polar orthorhombic HfO2 [No. 29], Mg_Hf center, charge -1, spin 1/2, about C1 symmetry, nucleus: O with 3 Hf at 2.05 to 2.15 Å, 2.76 Å from the atom with the most spin / hybrid DFT (HSE06) (remark: this charge is never the stable one; the electron may be partly the host's own) / smallest-magnitude principal value of the ¹⁷O hyperfine tensor -1.04 MHz / oxygen-17 hyperfine interaction tensor eigenvalue with the middle absolute value -1.14 MHz / ¹⁷O A-tensor eigenvalue of largest magnitude -14.1 MHz / core correction A1c to the ¹⁷O Fermi-contact hyperfine coupling 3.36 MHz